Simulation summary

We ran HISS on an N atom on the Si site of a Si dangling bond backed by three C, near the interface of SiO2 on 4H-SiC(11-20) (0.8 Å into the 4H-SiC from interface 2) (remark: one site in one model; one charge is only metastable; the same calculation in HSE06 missed its lab check) and found that its position of the +2/+1 charge transition level relative to the valence-band maximum of 4H-SiC is -0.14 eV, its position of the 0/-1 charge transition level relative to the valence-band maximum of 4H-SiC is 3.76 eV, its position of the 0/-2 charge transition level relative to the valence-band maximum of 4H-SiC is 3.72 eV and its position of the -1/-2 charge transition level relative to the valence-band maximum of 4H-SiC is 3.68 eV.